Computed values

Q: What does harmonic transition-state theory on r2SCAN+rVV10//rev-vdW-DF2 give for the reaction Ir(acac)3* + H* → Ir(acac)2* + Hacac* on Ir(211) precovered with 5.5 H per nm² (1.82 nm² cell, Hacac: acetylacetone (enol), acac: acetylacetonate) (remark: the same calculation in rev-vdW-DF2 missed its lab check on clean surfaces' barriers; the barrier may be too high, as the path starts above the reactants' lowest state; the path may rise further; only an estimate, as no saddle converged; may be too fast, as any rise to the separated fragments isn't counted)?
A: The log10 of the forward rate constant in site⁻¹ s⁻¹ at 200 °C and unit coverages is -11.9, the log10 of the forward rate constant in site⁻¹ s⁻¹ at 300 °C and unit coverages is -7.8 and the log10 of the forward rate constant in site⁻¹ s⁻¹ at 400 °C and unit coverages is -4.9.

Task: estimate the harmonic transition-state theory on optB88-vdW//rev-vdW-DF2 result for the elementary step Si₂H₆(ads) + Cl(ads) → SiH₃SiH₂(ads) + HCl(ads) on Si-terminated NbSi₂(10-12) at a precoverage of 9.1 Cl nm⁻² (1.53 nm² cell) (remark: the same calculation in rev-vdW-DF2 missed its lab check on clean surfaces' barriers; the surface itself rearranges; the layer rearranges into a lower form than its reference; an adsorbed state may be short-lived; it may split as it lands; the layer rearranges into a higher form than its reference, and a lower one may exist; the layer has a lower arrangement that the search missed; the barrier may be too high, as the path starts above the reactants' lowest state; the search may have missed a lower arrangement of the layer; may include a further rebuilding of the surface).
Answer: log10 of the forward rate constant in site⁻¹ s⁻¹ at 200 °C and unit coverages -13.4, log10 of the forward rate constant in site⁻¹ s⁻¹ at 300 °C and unit coverages -9.0 and log10 of the forward rate constant in site⁻¹ s⁻¹ at 400 °C and unit coverages -5.9

Q: What does harmonic transition-state theory on rev-vdW-DF2 give for the reaction Zr(N(CH3)2)3(Cp)* → Zr(cyclo[CCHCHCHCH])(N(CH3)2)3* + H* on Al-terminated D023-ZrAl3(110) (remark: this method missed its lab check on barriers)?
A: The log10 of the rate constant of the forward reaction in s⁻¹ at 200 °C is 3.8, the log10 of the rate constant of the forward reaction in s⁻¹ at 300 °C is 5.5, the log10 of the rate constant of the forward reaction in s⁻¹ at 400 °C is 6.7, the log10 of the reverse rate coefficient in s⁻¹ per surface site at 300 °C, for unit coverages of the reacting species is -0.5 and the log10 of the reaction probability per gas-surface collision at 300 °C is -2.3.

Task: estimate the harmonic transition-state theory on r2SCAN+rVV10//rev-vdW-DF2 result for bond scission in adsorbed SiBrCl₃ yielding SiBrCl₂* + Cl* on the Si/Ti-terminated (131) plane of the C54 polymorph of TiSi₂ (Miller indices for a < b < c) (remark: the same calculation in rev-vdW-DF2 missed its lab check on barriers).
Answer: log10 of the rate constant of the forward reaction in s⁻¹ at 200 °C 11.5, log10 of the rate constant of the forward reaction in s⁻¹ at 300 °C 11.7, log10 of the rate constant of the forward reaction in s⁻¹ at 400 °C 11.9, log10 of the reverse rate coefficient in s⁻¹ per surface site at 300 °C, for unit coverages of the reacting species -10.7 and log10 of the reaction probability per gas-surface collision at 300 °C 0.0

Task: estimate the harmonic transition-state theory on r2SCAN+rVV10//rev-vdW-DF2 result for the dissociation of adsorbed CH₃CH₂O into adsorbed CH₃CHO and H on Ni(111) (remark: the same calculation in rev-vdW-DF2 missed its lab check on barriers).
Answer: log10 of the rate constant of the forward reaction in s⁻¹ at 200 °C 4.4, log10 of the rate constant of the forward reaction in s⁻¹ at 300 °C 5.9, log10 of the rate constant of the forward reaction in s⁻¹ at 400 °C 7.0 and log10 of the reverse rate coefficient in s⁻¹ per surface site at 300 °C, for unit coverages of the reacting species 8.1

Task: estimate the harmonic transition-state theory on r2SCAN+rVV10//rev-vdW-DF2 result for the formation of SiH₂I* and I* from SiH₂I₂* on the Ni/Si-terminated NiSi(111) slab with CO preadsorbed at a surface density of 8.6 nm⁻² (1.16 nm² cell) (remark: the same calculation in rev-vdW-DF2 missed its lab check on clean surfaces' barriers; the surface itself rearranges; it may split as it lands; the layer rearranges into a higher form than its reference, and a lower one may exist).
Answer: log10 of the rate constant of the forward reaction in s⁻¹ at 200 °C -13.9, log10 of the rate constant of the forward reaction in s⁻¹ at 300 °C -9.3 and log10 of the rate constant of the forward reaction in s⁻¹ at 400 °C -6.1

Q: What does harmonic transition-state theory on r2SCAN+rVV10//rev-vdW-DF2 give for C–H bond scission of adsorbed CH to C* and H* on Rh(100) (remark: the same calculation in rev-vdW-DF2 missed its lab check on barriers)?
A: The log10 of the rate constant of the forward reaction in s⁻¹ at 200 °C is 8.0, the log10 of the rate constant of the forward reaction in s⁻¹ at 300 °C is 9.0, the log10 of the rate constant of the forward reaction in s⁻¹ at 400 °C is 9.6 and the log10 of the reverse rate coefficient in s⁻¹ per surface site at 300 °C, for unit coverages of the reacting species is 5.2.

Task: estimate the harmonic transition-state theory on rev-vdW-DF2 result for the reaction Ru(cymene)(chd)* → Ru(cymene)* + chd* on Ru(10-11) (chd: 1,3-cyclohexadiene, cymene: p-cymene) (remark: this method missed its lab check on barriers; the path may rise further; only an estimate, as no saddle converged).
Answer: log10 of the rate constant of the forward reaction in s⁻¹ at 200 °C 0.3, log10 of the rate constant of the forward reaction in s⁻¹ at 300 °C 2.5, log10 of the rate constant of the forward reaction in s⁻¹ at 400 °C 4.1, log10 of the reverse rate coefficient in s⁻¹ per surface site at 300 °C, for unit coverages of the reacting species -26.3 and log10 of the reaction probability per gas-surface collision at 300 °C 0.0

Q: What does harmonic transition-state theory on optB88-vdW//rev-vdW-DF2 give for the elementary step MoCl₅(ads) + H(ads) → MoCl₄(ads) + HCl(ads) on Si-terminated Mo₃Si(110) at a precoverage of 14.8 H nm⁻² (1.35 nm² cell) (remark: the same calculation in rev-vdW-DF2 missed its lab check on clean surfaces' barriers; the layer rearranges into a higher form than its reference, and a lower one may exist; only an estimate, as no saddle converged; may be too fast, as any rise to the separated fragments isn't counted)?
A: The log10 of the forward rate constant in site⁻¹ s⁻¹ at 200 °C and unit coverages is -0.1, the log10 of the forward rate constant in site⁻¹ s⁻¹ at 300 °C and unit coverages is 2.4 and the log10 of the forward rate constant in site⁻¹ s⁻¹ at 400 °C and unit coverages is 4.2.

Task: estimate the harmonic transition-state theory on optB88-vdW//rev-vdW-DF2 result for AlFI₂(a) → AlFI(a) + I(a) on the Al-terminated (100) face of NiAl (remark: the same calculation in rev-vdW-DF2 missed its lab check on barriers; no saddle, as the path falls straight to the products).
Answer: log10 of the rate constant of the forward reaction in s⁻¹ at 200 °C 12.7, log10 of the rate constant of the forward reaction in s⁻¹ at 300 °C 12.7, log10 of the rate constant of the forward reaction in s⁻¹ at 400 °C 12.7, log10 of the reverse rate coefficient in s⁻¹ per surface site at 300 °C, for unit coverages of the reacting species 11.2 and log10 of the reaction probability per gas-surface collision at 300 °C 0.0

Task: estimate the harmonic transition-state theory on optB88-vdW//rev-vdW-DF2 result for the reaction Mo(cyclo[C(CH2)CHCHCHCHCH])(PhMe)* → Mo(PhMe)* + cyclo[C(CH2)CHCHCHCHCH]* on Mo(110) (remark: the same calculation in rev-vdW-DF2 missed its lab check on barriers; an adsorbate's ring lies on the surface, and has nearly left its metal).
Answer: log10 of the rate constant of the forward reaction in s⁻¹ at 200 °C 8.0, log10 of the rate constant of the forward reaction in s⁻¹ at 300 °C 9.0, log10 of the rate constant of the forward reaction in s⁻¹ at 400 °C 9.6 and log10 of the reverse rate coefficient in s⁻¹ per surface site at 300 °C, for unit coverages of the reacting species 3.1

Task: estimate the harmonic transition-state theory on r2SCAN+rVV10//rev-vdW-DF2 result for the reaction SiH₂I₂* → SiH₂I* + I* on Si-terminated IrSi(011) (axes b < a < c) precovered with 8.9 Cl per nm² (1.57 nm² cell) (remark: the same calculation in rev-vdW-DF2 missed its lab check on clean surfaces' barriers; it may split as it lands; DFT didn't follow the whole path).
Answer: log10 of the rate constant of the forward reaction in s⁻¹ at 200 °C 5.9, log10 of the rate constant of the forward reaction in s⁻¹ at 300 °C 6.9 and log10 of the rate constant of the forward reaction in s⁻¹ at 400 °C 7.6

Task: estimate the harmonic transition-state theory on RPBE//rev-vdW-DF2 result for loss of CO from adsorbed Co(CO)₄, giving Co(CO)₃* and CO*, on Si-terminated CoSi₂(111) already carrying 2.7 N(CH₃)₂ per nm² (1.12 nm² cell) (remark: may be too fast, as any rise to the separated fragments isn't counted).
Answer: log10 of the rate constant of the forward reaction in s⁻¹ at 200 °C 8.2, log10 of the rate constant of the forward reaction in s⁻¹ at 300 °C 9.0, log10 of the rate constant of the forward reaction in s⁻¹ at 400 °C 9.5 and log10 of the probability of reaction per impinging gas molecule at 300 °C, provided the layer does not block it -11.1

Q: What does harmonic transition-state theory on rev-vdW-DF2 give for the reaction Al(Me-amd)(C2H5)* → Al(Me-amd)* + C2H5* on Al/Cu-terminated θ-CuAl2(101) (Me-amd: N,N'-dimethylacetamidinate) (remark: this method missed its lab check on barriers)?
A: The log10 of the rate constant of the forward reaction in s⁻¹ at 200 °C is 6.0, the log10 of the rate constant of the forward reaction in s⁻¹ at 300 °C is 7.3, the log10 of the rate constant of the forward reaction in s⁻¹ at 400 °C is 8.1 and the log10 of the reverse rate coefficient in s⁻¹ per surface site at 300 °C, for unit coverages of the reacting species is 9.2.

Task: estimate the harmonic transition-state theory on rev-vdW-DF2 result for the reaction CH3* → CH2* + H* on Al-terminated Al3Ta(110) precovered with 8.6 CH3 per nm² (1.4 nm² cell) (remark: this method missed its lab check on clean surfaces' barriers; the layer has a lower arrangement that the search missed; the layer rearranges into a higher form than its reference, and a lower one may exist; a lower path, on which other bonds change too, may exist; the barrier may be too low, as DFT didn't follow the whole path).
Answer: log10 of the rate constant of the forward reaction in s⁻¹ at 200 °C 5.6, log10 of the rate constant of the forward reaction in s⁻¹ at 300 °C 6.9 and log10 of the rate constant of the forward reaction in s⁻¹ at 400 °C 7.8

Q: What does harmonic transition-state theory on optB88-vdW//rev-vdW-DF2 give for O elimination from adsorbed CO₂ to adsorbed CO on Si-terminated ZrSi₂(021) (lattice axes c < a < b) (remark: the same calculation in rev-vdW-DF2 missed its lab check on barriers)?
A: The log10 of the rate constant of the forward reaction in s⁻¹ at 200 °C is 9.8, the log10 of the rate constant of the forward reaction in s⁻¹ at 300 °C is 10.4, the log10 of the rate constant of the forward reaction in s⁻¹ at 400 °C is 10.8, the log10 of the reverse rate coefficient in s⁻¹ per surface site at 300 °C, for unit coverages of the reacting species is -1.4 and the log10 of the reaction probability per gas-surface collision at 300 °C is -0.1.

Task: estimate the harmonic transition-state theory on RPBE//rev-vdW-DF2 result for the reaction SiH₃CH₃* → CH₃* + SiH₃* on Ru/Si-terminated CsCl-type RuSi(110) precovered with 14.4 Si per nm² (0.97 nm² cell) (remark: the reactant is unbound in this method, so this means little).
Answer: log10 of the rate constant of the forward reaction in s⁻¹ at 200 °C -11.8, log10 of the rate constant of the forward reaction in s⁻¹ at 300 °C -7.8 and log10 of the rate constant of the forward reaction in s⁻¹ at 400 °C -4.9

Q: What does harmonic transition-state theory on rev-vdW-DF2 give for the reaction cyclo[C(CH)CHCHCHCH]* → cyclo[CCHCHCHCH]* + CH* on Si-terminated HfSi(210) (axes b < c < a) (remark: this method missed its lab check on barriers)?
A: The log10 of the rate constant of the forward reaction in s⁻¹ at 200 °C is -2.6, the log10 of the rate constant of the forward reaction in s⁻¹ at 300 °C is 0.2, the log10 of the rate constant of the forward reaction in s⁻¹ at 400 °C is 2.1 and the log10 of the reverse rate coefficient in s⁻¹ per surface site at 300 °C, for unit coverages of the reacting species is -3.0.

Task: estimate the harmonic transition-state theory on RPBE//rev-vdW-DF2 result for the elementary step WOCl₄* → WOCl₃* + Cl* on the Si termination of tetragonal WSi₂(112) at 7.2 nm⁻² H precoverage (1.24 nm² cell) (remark: the layer rearranges into a higher form than its reference, and a lower one may exist; DFT didn't follow the whole path; may be too fast, as any rise to the separated fragments isn't counted; the reactant is unbound in this method, so this means little).
Answer: log10 of the rate constant of the forward reaction in s⁻¹ at 200 °C 8.1, log10 of the rate constant of the forward reaction in s⁻¹ at 300 °C 9.0 and log10 of the rate constant of the forward reaction in s⁻¹ at 400 °C 9.6

Task: estimate the harmonic transition-state theory on r2SCAN+rVV10//rev-vdW-DF2 result for the reaction Al(CH3)2Cl* → Al(CH3)Cl* + CH3* on Al-terminated Al3Ti(110) precovered with 3.6 CH3CH(CH3)O per nm² (1.4 nm² cell) (remark: the same calculation in rev-vdW-DF2 missed its lab check on clean surfaces' barriers; the layer rearranges into a higher form than its reference, and a lower one may exist; an adsorbed state may be short-lived; no saddle, and the path may rise further; may be too fast, as any rise to the separated fragments isn't counted).
Answer: log10 of the rate constant of the forward reaction in s⁻¹ at 200 °C 7.9, log10 of the rate constant of the forward reaction in s⁻¹ at 300 °C 8.5 and log10 of the rate constant of the forward reaction in s⁻¹ at 400 °C 8.9

Q: What does harmonic transition-state theory on r2SCAN+rVV10//rev-vdW-DF2 give for the SiH₂I₂* → SiH₂I* + I* step on Si-terminated t-MoSi₂(112) at a N(CH₃)₂ precoverage of 4.0 nm⁻² (1.24 nm² cell) (remark: the same calculation in rev-vdW-DF2 missed its lab check on clean surfaces' barriers; the barrier may be too high, as the path starts above the reactants' lowest state; the surface itself rearranges; the layer rearranges into a higher form than its reference, and a lower one may exist; DFT didn't follow the whole path)?
A: The log10 of the rate constant of the forward reaction in s⁻¹ at 200 °C is -2.1, the log10 of the rate constant of the forward reaction in s⁻¹ at 300 °C is 0.5, the log10 of the rate constant of the forward reaction in s⁻¹ at 400 °C is 2.3, the log10 of the reverse rate coefficient in s⁻¹ per surface site at 300 °C, for unit coverages of the reacting species is -6.8 and the log10 of the probability of reaction per impinging gas molecule at 300 °C, provided the layer does not block it is -12.9.

Q: What does harmonic transition-state theory on RPBE//rev-vdW-DF2 give for the reaction Al(N(CH3)2)* → Al* + N(CH3)2* on Al/Cu-terminated η2-CuAl(001) (axes b < c < a)?
A: The log10 of the rate constant of the forward reaction in s⁻¹ at 200 °C is 5.8, the log10 of the rate constant of the forward reaction in s⁻¹ at 300 °C is 7.3, the log10 of the rate constant of the forward reaction in s⁻¹ at 400 °C is 8.3 and the log10 of the reverse rate coefficient in s⁻¹ per surface site at 300 °C, for unit coverages of the reacting species is 8.4.

Q: What does harmonic transition-state theory on RPBE//rev-vdW-DF2 give for the reaction Al(CH3)3* → Al(CH3)2* + CH3* on Al/Ir-terminated IrAl(110) precovered with 2.9 CH2CHCH2 per nm² (1.02 nm² cell) (remark: a bond is so stretched that an adsorbate may be little more than its pieces; an adsorbed state may be short-lived; it may split as it lands; no saddle, as the path falls straight to the products)?
A: The log10 of the rate constant of the forward reaction in s⁻¹ at 200 °C is 11.7, the log10 of the rate constant of the forward reaction in s⁻¹ at 300 °C is 11.9 and the log10 of the rate constant of the forward reaction in s⁻¹ at 400 °C is 12.0.

Q: What does harmonic transition-state theory on r2SCAN+rVV10//rev-vdW-DF2 give for the reaction HfI* → Hf* + I* on Hf/N-terminated HfN(100) (remark: the same calculation in rev-vdW-DF2 missed its lab check on barriers)?
A: The log10 of the rate constant of the forward reaction in s⁻¹ at 200 °C is 7.1, the log10 of the rate constant of the forward reaction in s⁻¹ at 300 °C is 8.0, the log10 of the rate constant of the forward reaction in s⁻¹ at 400 °C is 8.7 and the log10 of the reverse rate coefficient in s⁻¹ per surface site at 300 °C, for unit coverages of the reacting species is 12.0.